Simulation summary

| Compound | Symmetry | Case | Theory | Remark | Result |
|---|---|---|---|---|---|
| Hf4NiSi | I422 | Au substituting for Ni, 1 in 4 | HISS | doubtful: the average over energy may be far from the value at the Fermi level itself, and can even change the other way | near-Fermi-level density of states (DOS, window half-width ≈ 0.4 eV) 0.734 states/eV per atom |
| V4NiRh3 | Amm2 | - | GGA-PBEsol | - | near-Fermi-level density of states (DOS, window half-width ≈ 0.4 eV) 1.043 states/eV per atom; formation energy referenced to the Cmmm phases of VRh and VNi 16.08 meV per atom |
| MnFe2B | #82 | - | GGA-PBEsol | - | near-Fermi-level density of states (DOS, window half-width ≈ 0.4 eV) 1.167 states/eV per atom; spin polarization near the Fermi level -2.81 %; largest on-site spin moment 1.121 Bohr magnetons |
| CaLaIr4AsP3 | #44 | - | GGA-PBEsol | - | near-Fermi-level density of states (DOS, window half-width ≈ 0.4 eV) 0.450 states/eV per atom |
| MoAl5 | #15 | substitutional Sn impurity at the Mo site, on 1 of 6 sublattice sites | HSE | - | near-Fermi-level density of states (DOS, window half-width ≈ 0.4 eV) 0.296 states/eV per atom |
| Cs2Cu2CrTe4 | C2/m | - | r²SCAN | - | near-Fermi-level density of states (DOS, window half-width ≈ 0.4 eV) 0.392 states/eV per atom; spin polarization near the Fermi level 12.16 %; largest on-site spin moment 3.352 Bohr magnetons |
| Ca2AgAl7 | #99 | - | mBEEF | - | near-Fermi-level density of states (DOS, window half-width ≈ 0.4 eV) 0.222 states/eV per atom |
| YPtSi2 | P21/m | - | optB86b-vdW | - | near-Fermi-level density of states (DOS, window half-width ≈ 0.4 eV) 0.333 states/eV per atom |
| Na3AuIn2 | Fd-3m | neutral Au vacancy, 24-atom cell | r²SCAN | - | near-Fermi-level density of states (DOS, window half-width ≈ 0.4 eV) 0.338 states/eV per atom |
| Mg2WPd9 | #123 | - | GGA-PBEsol | - | near-Fermi-level density of states (DOS, window half-width ≈ 0.4 eV) 0.682 states/eV per atom |
| W3Ni2N | P4132 | O substituting for N, 1 in 4 | GGA-PBEsol | - | near-Fermi-level density of states (DOS, window half-width ≈ 0.4 eV) 0.527 states/eV per atom |
| Mg6Ag5Sn | Immm | In substituting for Sn, 1 in 4 | GGA-PBEsol | doubtful | near-Fermi-level density of states (DOS, window half-width ≈ 0.4 eV) 0.270 states/eV per atom |
| TaSn4S7Se3 | P3m1 | - | r²SCAN-L | - | near-Fermi-level density of states (DOS, window half-width ≈ 0.4 eV) 0.183 states/eV per atom |
| TiV3In2C2 | #156 | neutral In on the Ti site, 32 atoms per supercell | BEEF-vdW | - | near-Fermi-level density of states (DOS, window half-width ≈ 0.4 eV) 0.649 states/eV per atom |
| Li2OsCl6 | #148 | - | rVV10 | - | near-Fermi-level density of states (DOS, window half-width ≈ 0.4 eV) 0.436 states/eV per atom; spin polarization near the Fermi level -90.42 %; largest on-site spin moment 1.270 Bohr magnetons |
| TaTi3C4 | #65 | substitutional Sc impurity at the Ti site (site 1 of 2), on 1 of 12 sublattice sites | vdW-DF2 | - | near-Fermi-level density of states (DOS, window half-width ≈ 0.4 eV) 0.221 states/eV per atom |